Computed values

Within MACE-MPA-0 (machine-learned potential), monoclinic MoTa2Ge2Si4 (space group C2, No. 5) is found to have a VRH shear modulus G of 140.3 GPa, a VRH Young's modulus of 349.6 GPa, a polycrystalline Poisson's ratio ν (Hill average) of 0.246, a longitudinal sound velocity vl (polycrystalline) of 6.799 km s⁻¹, a transverse wave speed cT in a polycrystalline solid of 3.945 km s⁻¹ and a Debye temperature from elastic wave velocities of 532.8 K.
Within MACE-MPA-0+D3(BJ) (machine-learned potential), monoclinic ZnLiNaO2 (space group C2/m, No. 12) (remark: doubtful: it relaxed to a cell whose proportions differ from the given one's by over 8%) is found to have a VRH shear modulus G of 31.35 GPa, a VRH Young's modulus of 82.69 GPa, a polycrystalline Poisson's ratio ν (Hill average) of 0.319, a longitudinal sound velocity vl (polycrystalline) of 5.736 km s⁻¹, a transverse wave speed cT in a polycrystalline solid of 2.957 km s⁻¹ and a Debye temperature from elastic wave velocities of 433.1 K.
Within PET-OMat-S (machine-learned potential), Au2Cu3InSn6 (space group R-3) is found to have a VRH shear modulus G of 11.50 GPa, a VRH Young's modulus of 32.44 GPa, a single-crystal elastic constant C11 of 73.49 GPa, a single-crystal elastic constant C12 of 53.89 GPa, a single-crystal elastic constant C13 of 47.73 GPa and a single-crystal elastic constant C33 of 95.88 GPa.
Within PET-OMat-S (machine-learned potential), InGa4Te7 (space group Pmn21) is found to have a VRH shear modulus G of 9.04 GPa, a VRH Young's modulus of 21.61 GPa and a polycrystalline Poisson's ratio ν (Hill average) of 0.195.
Within SevenNet-l3i5 (machine-learned potential), trigonal PtBaTeO6 (space group P312, No. 149) is found to have a VRH shear modulus G of 31.26 GPa, a VRH Young's modulus of 83.95 GPa, a single-crystal elastic constant C11 of 155.3 GPa, a single-crystal elastic constant C12 of 95.81 GPa, a single-crystal elastic constant C13 of 54.05 GPa and a single-crystal elastic constant C33 of 111.2 GPa.
Within MACE-MPA-0 (machine-learned potential), orthorhombic In5Ge (space group Cmmm, No. 65) is found to have a VRH shear modulus G of 3.28 GPa, a VRH Young's modulus of 9.54 GPa, a polycrystalline Poisson's ratio ν (Hill average) of 0.455, a longitudinal sound velocity vl (polycrystalline) of 2.405 km s⁻¹, a transverse wave speed cT in a polycrystalline solid of 0.690 km s⁻¹ and a Debye temperature from elastic wave velocities of 79.07 K.
Within EAM (force field), orthorhombic Pt2Ni3Co3Fe6 (space group Amm2, No. 38) is found to have a VRH shear modulus G of 66.12 GPa, a VRH Young's modulus of 177.6 GPa, a frequency of the highest optical mode at Γ in the computed cell of 325.8 cm-1, a formation energy referenced to the I4mm phases of Fe3Co3Pt and Fe3Ni3Pt of -0.109 meV/atom, a polycrystalline Poisson's ratio ν (Hill average) of 0.343 and a longitudinal sound velocity vl (polycrystalline) of 4.985 km s⁻¹.
Within PET-OMat-S (machine-learned potential), orthorhombic NiZrSi (space group Imm2, No. 44) is found to have a VRH shear modulus G of 96.98 GPa, a VRH Young's modulus of 240.2 GPa, a polycrystalline Poisson's ratio ν (Hill average) of 0.238, a longitudinal sound velocity vl (polycrystalline) of 6.583 km s⁻¹, a transverse wave speed cT in a polycrystalline solid of 3.858 km s⁻¹ and a Debye temperature from elastic wave velocities of 515.0 K.
Within PET-OMat-S (machine-learned potential), rhombohedral AgNiCo3Nb (space group R3m, No. 160) is found to have a VRH shear modulus G of 79.38 GPa, a VRH Young's modulus of 207.4 GPa, a frequency of the highest optical mode at Γ in the computed cell of 357.8 cm-1, a formation energy referenced to the F-43m phases of NbCo4Ag and NbNi4Ag of 9.400 meV/atom, a polycrystalline Poisson's ratio ν (Hill average) of 0.306 and a longitudinal sound velocity vl (polycrystalline) of 5.491 km s⁻¹.
hexagonal Ni3Mo (space group P63/mmc, No. 194) was studied in SevenNet-l3i5 (machine-learned potential), where its VRH shear modulus G equals 39.81 GPa, its VRH Young's modulus equals 112.8 GPa, its single-crystal elastic constant C11 equals 272.7 GPa, its single-crystal elastic constant C12 equals 227.1 GPa, its single-crystal elastic constant C13 equals 169.3 GPa and its single-crystal elastic constant C33 equals 371.8 GPa.
Within PET-MAD-S 1.6 (machine-learned potential), tetragonal TiGeSe4 (space group I41/a, No. 88) is found to have a VRH shear modulus G of 25.75 GPa, a VRH Young's modulus of 70.16 GPa, a single-crystal elastic constant C11 of 142.6 GPa, a single-crystal elastic constant C12 of 55.76 GPa, a single-crystal elastic constant C13 of 60.58 GPa and a single-crystal elastic constant C33 of 126.0 GPa.
Within PET-OMat-S (machine-learned potential), HfZr5P2As2 (space group Cm) is found to have a VRH shear modulus G of 42.84 GPa, a VRH Young's modulus of 115.0 GPa, a frequency of the highest optical mode at Γ in the computed cell of 334.1 cm-1, a formation energy referenced to the Cmcm phases of Hf3PAs and Zr3PAs of 3.398 meV/atom, a polycrystalline Poisson's ratio ν (Hill average) of 0.342 and a longitudinal sound velocity vl (polycrystalline) of 5.061 km s⁻¹.
tetragonal Ru2CsP2 (space group I4/mmm, No. 139) was studied in SevenNet-0 (machine-learned potential), where its VRH shear modulus G equals 18.62 GPa, its VRH Young's modulus equals 49.68 GPa, its single-crystal elastic constant C11 equals 112.4 GPa, its single-crystal elastic constant C12 equals 71.74 GPa, its single-crystal elastic constant C13 equals 21.80 GPa and its single-crystal elastic constant C33 equals 52.80 GPa.
Within PET-OMat-S (machine-learned potential), orthorhombic AuCu5La2 (space group Amm2, No. 38) is found to have a VRH shear modulus G of 22.06 GPa, a VRH Young's modulus of 60.33 GPa, a frequency of the highest optical mode at Γ in the computed cell of 192.8 cm-1, a formation energy referenced to the P63/mmc phases of LaAu3 and LaCu3 of -7.168 meV/atom, a polycrystalline Poisson's ratio ν (Hill average) of 0.367 and a longitudinal sound velocity vl (polycrystalline) of 3.550 km s⁻¹.
Within PET-OMAD-S (machine-learned potential), rhombohedral AuPd3P8 (space group R-3, No. 148) is found to have a VRH shear modulus G of 70.46 GPa, a VRH Young's modulus of 181.7 GPa, a single-crystal elastic constant C11 of 229.2 GPa, a single-crystal elastic constant C12 of 89.70 GPa, a single-crystal elastic constant C13 of 108.4 GPa and a single-crystal elastic constant C33 of 221.4 GPa.
rhombohedral Al7Cu2Hf3 (space group R-3m, No. 166) was studied in MACE-MPA-0 (machine-learned potential), where its VRH shear modulus G equals 74.45 GPa, its VRH Young's modulus equals 189.5 GPa, its polycrystalline Poisson's ratio ν (Hill average) equals 0.272, its longitudinal sound velocity vl (polycrystalline) equals 5.742 km s⁻¹, its transverse wave speed cT in a polycrystalline solid equals 3.212 km s⁻¹ and its Debye temperature from elastic wave velocities equals 419.6 K.
cubic IrMnTiGe (space group F-43m, No. 216) was studied in PET-OMat-S (machine-learned potential), where its VRH shear modulus G equals 104.7 GPa, its VRH Young's modulus equals 269.2 GPa, its single-crystal elastic constant C11 equals 357.7 GPa, its single-crystal elastic constant C12 equals 135.4 GPa, its single-crystal elastic constant C44 equals 100.6 GPa and its polycrystalline Poisson's ratio ν (Hill average) equals 0.286.
pyrochlore iridate Ir2Y2O7 was studied in SevenNet-l3i5 (machine-learned potential), where its VRH shear modulus G equals 74.59 GPa, its VRH Young's modulus equals 198.0 GPa, its single-crystal elastic constant C11 equals 289.6 GPa, its single-crystal elastic constant C12 equals 142.1 GPa, its single-crystal elastic constant C44 equals 75.15 GPa and its polycrystalline Poisson's ratio ν (Hill average) equals 0.328.
ScInGa2O6 (space group Imm2) was studied in DFT (PBEsol), where its VRH shear modulus G equals 77.96 GPa, its VRH Young's modulus equals 205.7 GPa, its frequency of the highest optical mode at Γ in the computed cell equals 659.8 cm-1, its formation energy referenced to the P63/mmc phases of InGaO3 and ScGaO3 equals 17.67 meV/atom, its polycrystalline Poisson's ratio ν (Hill average) equals 0.319 and its longitudinal sound velocity vl (polycrystalline) equals 7.102 km s⁻¹.
Within DFT (PBEsol), monoclinic BiAlCa2O6 (space group P21/c, No. 14) is found to have a VRH shear modulus G of 81.19 GPa, a VRH Young's modulus of 206.8 GPa, a polycrystalline Poisson's ratio ν (Hill average) of 0.273, a longitudinal sound velocity vl (polycrystalline) of 6.674 km s⁻¹ and a transverse wave speed cT in a polycrystalline solid of 3.727 km s⁻¹.
Within HSE06 hybrid DFT, trigonal Al2SiGeO6 (space group P31m, No. 157) is found to have a VRH shear modulus G of 86.73 GPa, a VRH Young's modulus of 219.5 GPa, a formation energy referenced to the P-31m phases of AlGeO3 and AlSiO3 of -11.49 meV/atom, a polycrystalline Poisson's ratio ν (Hill average) of 0.266, a longitudinal sound velocity vl (polycrystalline) of 8.547 km s⁻¹ and a transverse wave speed cT in a polycrystalline solid of 4.828 km s⁻¹.
Within PET-OMat-S (machine-learned potential), orthorhombic BiPdBaSb (space group Cmcm, No. 63) is found to have a VRH shear modulus G of 17.56 GPa, a VRH Young's modulus of 47.03 GPa, a polycrystalline Poisson's ratio ν (Hill average) of 0.339, a longitudinal sound velocity vl (polycrystalline) of 3.033 km s⁻¹, a transverse wave speed cT in a polycrystalline solid of 1.496 km s⁻¹ and a Debye temperature from elastic wave velocities of 160.2 K.
Within PET-OMat-S (machine-learned potential), Cd3Hg2S4Te (space group Imm2) is found to have a VRH shear modulus G of 14.66 GPa, a VRH Young's modulus of 39.86 GPa, a polycrystalline Poisson's ratio ν (Hill average) of 0.360, a longitudinal sound velocity vl (polycrystalline) of 3.390 km s⁻¹, a transverse wave speed cT in a polycrystalline solid of 1.586 km s⁻¹ and a Debye temperature from elastic wave velocities of 174.4 K.
Within DFT (PBEsol), tetragonal BiPt2Y2 (space group P4/mbm, No. 127) is found to have a VRH shear modulus G of 37.14 GPa, a VRH Young's modulus of 99.49 GPa, a single-crystal elastic constant C11 of 150.9 GPa, a single-crystal elastic constant C12 of 85.57 GPa, a single-crystal elastic constant C13 of 81.17 GPa and a single-crystal elastic constant C33 of 134.5 GPa.